Computed values

revTPSS run on rhombohedral ordered PbS₀.₅Se₀.₅ (R-3m, No. 166) (remark: doubtful: it includes the strain energy of another functional's geometry) finished: energy relative to the Pmn21 phase = -8.28 meV per atom